r2SCAN+U gives triclinic Ni<sub>3</sub>V<sub>2</sub>O<sub>6</sub> (P-1, triclinic) a net moment of 0.00 μB per atom.